First-principles data

BaCdPCl [R3m]; r2SCAN meta-GGA; directional harmonic mean hole mass ⟨1/mh*⟩⁻¹ 0.369 m₀; Voigt–Reuss–Hill shear modulus 7.48 GPa; aggregate Young's modulus Y (VRH) 20.12 GPa; single-crystal elastic constant C11 71.10 GPa; single-crystal elastic constant C12 21.06 GPa
V5W2 [R-3m]; r2SCAN meta-GGA; lattice constant a 4.319 Å; c 18.17 Å; ρ 10.56 g/cc; average nearest-neighbor distance 2.556 Å